Simulation summary

trigonal RbSbSeO<sub>6</sub> [P312, No. 149] / DFT (r2SCAN) / electron effective mass in the ab plane: 0.50 m₀ / electron effective mass along c: 0.98 m₀
monoclinic NaRuO(AsO<sub>4</sub>) [C2/c, No. 15] / DFT (r2SCAN) / electron effective mass m<sub>e</sub>* at 2° from c: 0.39 m₀ / conduction-band effective mass 2° off the bc-plane normal: 2.5 m₀ / conduction-band effective mass along b: 3.6 m₀
monoclinic Pb<sub>5</sub>TeO<sub>8</sub> [P2<sub>1</sub>/c, No. 14] / DFT (r2SCAN) / conduction-band effective mass along b: 0.58 m₀ / conduction-band effective mass 15° off the bc-plane normal: 0.66 m₀ / electron effective mass m<sub>e</sub>* at 15° from c: 1.4 m₀
rhombohedral RbIF<sub>2</sub> [R-3m, No. 166] / DFT (r2SCAN) / electron effective mass in the ab plane: 1.2 m₀ / electron effective mass along c: 0.60 m₀
K3Pm2TbTe6 [C2/m] / r2SCAN+rVV10 / conduction-band effective mass along b: 0.41 m₀ / m<sub>e</sub>* along a: 0.41 m₀ / conduction-band effective mass normal to the (001) plane: 0.72 m₀
monoclinic Tl<sub>2</sub>BaPuCl<sub>8</sub> [P2/m, No. 10] / r2SCAN+rVV10 / electron mass 3° off the a-axis: 3.4 m₀ / electron effective mass at 3° from the normal to the ab plane: 21 m₀
triclinic C<sub>3</sub>H<sub>12</sub>N<sub>12</sub>O<sub>3</sub> [P-1, No. 2] / r2SCAN+rVV10 / electron effective mass m<sub>e</sub>* at 6° from c: 6.9 m₀ / m<sub>e</sub>* along a: 47 m₀
RbTiF5 [Imma] / DFT (r2SCAN) / m<sub>e</sub>* along a: 2.0 m₀
monoclinic Na<sub>4</sub>InSbO<sub>6</sub> [C2, No. 5] / DFT (r2SCAN) / electron effective mass at 2° from the normal to the ab plane: 0.40 m₀ / electron effective mass perpendicular to that direction: 0.35 m₀
tetragonal Tl<sub>2</sub>CaCdF<sub>6</sub> [P4/mmm, No. 123] / DFT (r2SCAN) / electron effective mass in the ab plane: 0.76 m₀ / electron effective mass along c: 0.34 m₀
tetragonal calcium lanthanum sulfide [I-42d, No. 122] / DFT (r2SCAN) / electron effective mass in the ab plane: 0.89 m₀ / electron effective mass along c: 0.73 m₀
Mg5O(OH)8 [P-3m1] / r2SCAN+rVV10 / electron effective mass in the ab plane: 0.45 m₀ / electron effective mass along c: 0.51 m₀
monoclinic KNa<sub>4</sub>BiO<sub>5</sub> [C2/m, No. 12] / DFT (r2SCAN) / electron effective mass at 17° from the normal to the ab plane: 0.39 m₀ / conduction-band effective mass along b: 0.47 m₀ / electron mass 17° off the a-axis: 0.50 m₀
orthorhombic Pb<sub>2</sub>B<sub>5</sub>O<sub>9</sub>I [Pnn2, No. 34] / DFT (r2SCAN) / conduction-band effective mass along b: 0.88 m₀ / m<sub>e</sub>* along a: 2.9 m₀ / electron effective mass along c: 12 m₀
Rb5AgP2 [P63/mmc] / r2SCAN+rVV10 / electron effective mass in the ab plane: 0.32 m₀ / electron effective mass along c: 0.22 m₀
rhombohedral Cs<sub>2</sub>AcIO<sub>6</sub> [R-3m, No. 166] / DFT (r2SCAN) / electron effective mass in the ab plane: 0.74 m₀ / electron effective mass along c: 0.96 m₀